Formula, Case, Method, Remark, C_Q(¹⁷O) [MHz]
InGaZnO4 in the amorphous phase, "O atom (bonded to 1 In, 2 Ga and 1 Zn at 1.96 to 2.29 Å), quenched sample no. 4, free of defects", r2SCAN with semicore states, "such values missed their lab check; a learned potential made the glass; the sign means little, as η is near 1", -2.05